First-principles data

compound & theory & remark & activation enthalpy at 298 K (one step) [kJ/mol] \\
\hline
gas-phase reaction TaF4(OEt) → TaF4(OH) + C2H4 & CCSD(T)//PBE0-D3(BJ) & not checked against measurements & 218.2 \\